## diffusion of the interstitial N along the coincidence interface of Al3Sc(111) with N-terminated TiN(111), 1:4 coincidence cell, rotation angle 0°, TiN strained by -3.4% and -3.4%
DFT (PBEsol) results
remark: the same calculation in r2SCAN missed its lab check; an idealized interface
segregation energy from the same defect in bulk Al3Sc (negative if bound): 0.03 eV